Computed values

WZ GaN(0001) between N-terminated WN(0001) plates with no voltage across them (8 cation planes in the film, lattice mismatch taken up by straining the NiAs-type WN, sharp-interface monodomain model) was studied in r2SCAN+rVV10 (remark: not checked against measurements; an electrode reconstructed), where its out-of-plane zero-field polarization of the structure in the film's middle (counted from the layered hexagonal structure) equals 134.1 μC/cm², its electric displacement field in the film's middle equals 134.3 μC/cm² and its out-of-plane strain in the film's middle (relative to the bulk at the same in-plane lattice) equals -0.2 %.
Within r2SCAN+rVV10, (0001)-oriented wurtzite AlN between short-circuited nitrogen-terminated NbN(111) electrodes (monodomain ferroelectric 8 cation layers thick, rocksalt-structured NbN strained to be commensurate with it, sharp interfaces) (remark: not checked against measurements; an electrode reconstructed) is found to have an out-of-plane zero-field polarization of the structure in the film's middle (counted from the layered hexagonal structure) of 132.3 μC/cm², an electric displacement field in the film's middle of 129.8 μC/cm² and an out-of-plane strain in the film's middle (relative to the bulk at the same in-plane lattice) of -0.2 %.
Within r2SCAN+rVV10, a short-circuited W(110)/wurtzite Al0.67Sc0.33N(0001)/W(110) capacitor (6-cation-layer monodomain film, minority cations ordered in zigzag chains, sharp interfaces, bcc W electrodes strained to the film lattice) (remark: not checked against measurements; the film is so thin that its interfaces distort its middle) is found to have an out-of-plane zero-field polarization of the structure in the film's middle (counted from the layered hexagonal structure) of 110.2 μC/cm², an electric displacement field in the film's middle of 112.6 μC/cm² and an out-of-plane strain in the film's middle (relative to the bulk at the same in-plane lattice) of 0.5 %.
Within r2SCAN+rVV10, an MFM capacitor at V = 0 (film: Pca21 Hf0.5Zr0.5O2 (001), both electrodes: W (110)) (abrupt single-domain model, ordered alloy of 8 cation layers, bcc W coherently strained to the film, cubic fluorite as the polarization reference, full Y substitution of the terminal cations and 1/2 O vacancies per terminal cation at the top interface, polarized upward) (remark: not checked against measurements) is found to have an out-of-plane zero-field polarization of the structure in the film's middle (counted from cubic fluorite) of 49.8 μC/cm², an electric displacement field in the film's middle of 48.8 μC/cm², an out-of-plane strain in the film's middle (relative to the bulk at the same in-plane lattice) of 0.2 % and a mean out-of-plane polar cation-anion offset in the bulk of 0.29 Å.
Within r2SCAN+rVV10, an MFM capacitor at V = 0 (film: Pca21 Hf0.5Zr0.5O2 (111), both electrodes: Ru (0001)) (6 cation planes thick, ordered alloy, hcp Ru strained to fit the film, abrupt single-domain model, polarization counted from cubic fluorite, with 1/2 O added and 1/2 H added for each outermost cation at its top interface, polarized away from the top interface) (remark: not checked against measurements) is found to have an out-of-plane zero-field polarization of the structure in the film's middle (counted from cubic fluorite) of 28.5 μC/cm², an electric displacement field in the film's middle of 27.7 μC/cm², an out-of-plane strain in the film's middle (relative to the bulk at the same in-plane lattice) of 0.1 % and a mean out-of-plane polar cation-anion offset in the bulk of 0.17 Å.
Within r2SCAN+rVV10, a short-circuited Rh(110)/wurtzite AlN(0001)/Rh(110) capacitor (monodomain ferroelectric 8 cation layers thick, fcc Rh constrained to its in-plane lattice, abrupt interfaces) (remark: not checked against measurements) is found to have an out-of-plane zero-field polarization of the structure in the film's middle (counted from the layered hexagonal structure) of 132.1 μC/cm², an electric displacement field in the film's middle of 129.6 μC/cm², an out-of-plane strain in the film's middle (relative to the bulk at the same in-plane lattice) of -0.2 % and a mean out-of-plane polar cation-anion offset in the bulk of 0.59 Å.
Within r2SCAN+rVV10, (111)-oriented polar orthorhombic Hf0.5Zr0.5O2 (space group Pca2_1) between short-circuited nitrogen-terminated WN(0001) electrodes (6-cation-plane slab with ordered cations, WN in the NiAs structure epitaxially strained to the slab, atomically abrupt contacts, no domain walls, zero of polarization at cubic fluorite) (remark: not checked against measurements; an electrode reconstructed) is found to have an out-of-plane zero-field polarization of the structure in the film's middle (counted from cubic fluorite) of 37.3 μC/cm², an electric displacement field in the film's middle of 39.1 μC/cm² and an out-of-plane strain in the film's middle (relative to the bulk at the same in-plane lattice) of 0.0 %.
Within r2SCAN+rVV10, the short-circuited Al/o-Hf0.5Zr0.5O2/Al heterostructure (polar Pca2_1 phase, all layers (111)-oriented) (idealized single-domain stack with sharp interfaces, ordered alloy film of 6 cation planes, its in-plane lattice imposed on cubic close-packed Al, polarization taken as the change from cubic fluorite) (remark: not checked against measurements) is found to have an out-of-plane zero-field polarization of the structure in the film's middle (counted from cubic fluorite) of 32.3 μC/cm², an electric displacement field in the film's middle of 32.5 μC/cm², an out-of-plane strain in the film's middle (relative to the bulk at the same in-plane lattice) of 0.0 % and a mean out-of-plane polar cation-anion offset in the bulk of 0.17 Å.